Calculated properties

LaIrSi [P213]; PBEsol + SOC; resistivity ρ at 300 K 89.0 micro-ohm cm
CaLaSn2 [Amm2]; PBEsol + SOC; resistivity ρ at 300 K 72.0 micro-ohm cm